| formula | space group | system | functional | remark | result |
|---|---|---|---|---|---|
| Ga₄AsP₃ | No. 215 | - | r2SCAN | signs depend on the cell's orientation | second-order non-linear optical coefficient d14 -51.9 pm/V |
| ZrLa₃Sb₅ | No. 193 | - | r2SCAN+rVV10 | - | averaged La self-IFC 91 N/m; averaged Zr self-IFC 141 N/m; averaged Sb self-IFC 92 N/m |
| MnMgB₂O₅ | No. 2 | - | r2SCAN+U and HSE06 | - | electronic part of the relative permittivity (εel) 2.89; lattice contribution to the permittivity ε_latt 5.27; refractive index (RI) 1.70; birefringence 0.086; below-bandgap Fresnel reflectance 0.067; clamped-ion polarisability 8.26 Å³ per formula unit |
| Rh₂CaSi₂ | No. 139 | electron transport | HSE06+SOC | - | S at carrier concentration 1e+18 cm⁻³ and T = 300 K 1 μV/K; S at carrier concentration 1e+19 cm⁻³ and T = 300 K 1 μV/K; S at carrier concentration 1e+20 cm⁻³ and T = 300 K 1 μV/K; S at carrier concentration 1e+21 cm⁻³ and T = 300 K 1 μV/K |
| InLaTeO₆ | No. 163 | - | r2SCAN | - | static εr 14 |
| Ca₂Sr₂P₂O | No. 139 | - | r2SCAN+SOC | - | conductivity-to-relaxation-time ratio (undoped, a direction, 900 K) 0.0011 ×10¹⁸ per Ω m s; ratio of c-axis electrical conductivity to relaxation time at 900 K without doping 0.00024 ×10¹⁸ per Ω m s |
| alpha-Al₂BaGe₂ | - | - | HSE06+SOC | - | Seebeck coefficient along a at zero doping and T = 300 K -18 μV/K; Seebeck coefficient along a at zero doping and T = 600 K 8 μV/K; Seebeck coefficient along a at zero doping and T = 900 K 42 μV/K; intrinsic Seebeck coefficient along the b axis at 300 K -11 μV/K; intrinsic Seebeck coefficient along the b axis at 600 K -55 μV/K; intrinsic Seebeck coefficient along the b axis at 900 K -80 μV/K |
| Sr5As3H | P63/mcm | - | HSE06 | - | electronic part of the relative permittivity (εel) 7.66; refractive index (RI) 2.77; birefringence 0.099; below-bandgap Fresnel reflectance 0.220; clamped-ion polarisability 40.1 Å³ per formula unit |